## Pd$_5$SnSe [P4/mmm], point defect Pb$_{Sn}$, on 1 of 4 sublattice sites
DFT (r2SCAN) results
substitutional energy: 0.8 eV

## LaPdGa$_2$Al$_4$ [P4/mmm], point defect Au$_{Pd}$, on 1 of 4 sublattice sites
HSEsol results
mean density of states in a window of roughly ±0.4 eV centred on E$_F$: 0.173 states/eV per atom

## ordered Hf$_{0.5}$Zr$_{0.5}$Ga$_3$ [P4/mmm]
BLYP results
mean density of states in a window of roughly ±0.4 eV centred on E$_F$: 0.404 states/eV per atom

## Zr$_5$Mo [P4/mmm], point defect Ta$_{Zr}$ (next to 4 Mo and 9 Zr), on 1 of 20 sublattice sites
DFT-LDA results
remark: doubtful: it includes the strain energy of another functional's geometry
substitutional energy: 0.0 eV

## VPt$_3$S$_8$ [P$\bar{3}$m1], point defect Rh$_{Pt}$ (site 1 of 2), on 1 of 9 sublattice sites
DFT-LDA results
mean density of states in a window of roughly ±0.4 eV centred on E$_F$: 0.352 states/eV per atom
spin polarization ratio near the Fermi energy: 47.53 %
net spin magnetisation per cell: 3.367 μB
maximum atom-resolved spin moment: 1.181 μB

## MgBeCd$_4$Zn$_2$Te$_8$ [Cm]
r2SCAN+SOC results
remark: doubtful: it includes the strain energy of another functional's geometry
formation enthalpy: -0.6 eV atom⁻¹

## n = 2 Ruddlesden–Popper Sr$_3$Ti$_2$O$_7$
DD-r2SCANH results
calculated largest E$_g$ near the Fermi energy: 4.063 eV
calculated E$_{LUMO}$ − E$_{HOMO}$: 4.063 eV
observed: band gap 3.2 eV (layered perovskite)

## Sr2Ag [Pnma], (100) surface, 8.8 Å film
vdW-DF3-opt1 results
mean density of states in a window of roughly ±0.2 eV centred on E$_F$: 0.787 states/eV per atom

## LiV3O8 [P21/m], neutral O vacancy (site 7 of 8), 48-atom cell
DFT (PBEsol) results
remark: doubtful: the moment doesn't fit the electron count, so bands are partly filled on this k-mesh
calculated largest E$_g$ near the Fermi energy: 1.681 eV
calculated E$_{LUMO}$ − E$_{HOMO}$: 0.000 eV

## (010)-oriented ordered GaP$_{0.6}$As$_{0.4}$ surface [Cm], slab thickness = 5.9 Å
hybrid DFT (HSE06) results
average nearest-neighbor distance: 2.363 Å
slab thickness between the outermost nuclei: 4.480 Å
min. internuclear distance: 2.322 Å

## ScRhAu2 [P4/mmm], W substituting for Sc, 1 in 8
DFT-LDA results
remark: doubtful: it includes the strain energy of another functional's geometry
substitutional energy: 4.9 eV

## CdZn2SeTe2 [I-4m2], neutral Se vacancy, 30-atom cell, from the pure elements
WC results
remark: doubtful: it includes the strain energy of another functional's geometry
E$_f$: 3.4 eV

## La$_3$Zn$_2$Sn$_2$ [Immm], point defect O$_{i}^{0}$, 35-atom supercell
DFT (r2SCAN) results
maximum host-atom displacement Δr$_{max}$: 0.254 Å

## MgRuIrGe [F-43m], (110) surface, 4.3 Å film
MS1 results
remark: doubtful: it includes the strain energy of another functional's geometry
γ$_{surf}$: 1.8 J/m^2

## (10$\bar{1}$1)-oriented Au$_2$SnSb$_2$ surface [R$\bar{3}$m], slab thickness = 10.6 Å
DFT (PBEsol) results
work function Φ: 4.7 eV

## Li6TaBiO8 [Fmm2]
DFT (r2SCAN) results
electron effective mass: 1.08 m₀

## WPt5Cu4 [P4/mmm], (110) surface, 7.8 Å film
DFT (PBEsol) results
mean density of states in a window of roughly ±0.2 eV centred on E$_F$: 0.714 states/eV per atom

## (11$\bar{2}$0)-oriented Sr$_2$FeAuO$_6$ surface [R$\bar{3}$], slab thickness = 8.4 Å
DFT (r2SCAN) results
remark: not the ground state
work function Φ: 5.8 eV

## Mg2NbIr [F-43m], (110) surface, 18.0 Å film
hybrid DFT (HSE06) results
calculated band gap: 0.0 eV

## CsMg$_2$Cd$_2$As$_3$ [Pmmm]
r2SCAN+D4 results
calculated largest E$_g$ near the Fermi energy: 1.099 eV
calculated E$_{LUMO}$ − E$_{HOMO}$: 1.099 eV

## Sn2PtS2Se4 [Cm]
M11 results
calculated band gap: 5.4 eV

## HfZr$_4$N$_4$ [I4/m], point defect Ta$_{Hf}$, on 1 of 4 sublattice sites
DFT (PBEsol) results
substitutional energy: 0.8 eV

## Zr$_3$TaS$_8$ [R$\bar{3}$m], 2D form, 1L nanosheet
DFT (PBEsol) results
mean density of states in a window of roughly ±0.2 eV centred on E$_F$: 0.399 states/eV per atom

## haydeeite (MgH$_6$Cu$_3$O$_6$Cl$_2$), point defect P$_{O}$, on 1 of 18 sublattice sites
DFT (r2SCAN) results
substitutional energy: 4.6 eV